Q: What does PBEsol give for Ti3BC3 (P4/mmm, No. 123) (remark: without LO-TO splitting)?
A: The highest optical phonon frequency at Γ is 1335 cm⁻¹.

Task: estimate the PBEsol result for SrSiNb2O8 (C2/m, No. 12) (remark: without LO-TO splitting).
Answer: highest optical phonon frequency at Γ 934 cm⁻¹